At the DFT (r2SCAN) level, an O atom (neighbours Ga at 1.92 Å (which has 4 O), Zn at 1.98 Å (5 O), In at 2.23 Å (5 O), In at 2.35 Å (5 O); 2.49 Å from the defect) at interstitial H (charge -1; as H on metal; nearest metals In at 1.9 Å, Ga at 2.0 Å, Zn at 2.6 Å, Ga at 3.1 Å and Zn at 3.4 Å) in amorphous InGaZnO4 (a-InGaZnO4) (remark: such values missed their lab check; a learned potential made the glass; usually not the lowest form at this charge) shows a nuclear quadrupole coupling constant C_Q of ¹⁷O of 3.68 MHz and an EFG asymmetry parameter η of 0.80.